Simulation summary

Calculations on the (Ge_C–O_C) defect complex in cubic diamond (C) (net charge 0 e) with r2SCAN (remark: such values missed their lab check) yield an initial-state ΔE_B(C 1s) w.r.t. perfect crystal (avg. of 2 atoms at r = 3.0 Å from defect center, lower-valued of 2 site types at this r) of -0.21 eV, a mean C 1s BE shift vs. defect-free bulk in the initial-state approximation (3 atoms 3.0 Å from the defect centre, higher-valued of 2 groups at this distance) of 0.18 eV and an initial-state C 1s core-level binding energy shift relative to the pristine crystal for an atom 3.4 Å from the defect center of 0.24 eV. Calculations on the (C_i–H_i) defect complex in 4H-CSi (polytype 4H, defect charge +1, C position with 4-fold Si coordination at 1.88-1.90 Å) with r2SCAN (remark: such values missed their lab check) yield a mean C 1s BE shift vs. defect-free bulk in the initial-state approximation (2 atoms 3.3 Å from the defect centre, higher-valued of 2 groups at this distance) of 0.63 eV and an initial-state C 1s core-level binding energy shift relative to the pristine crystal for an atom 4.1 Å from the defect center of 0.58 eV.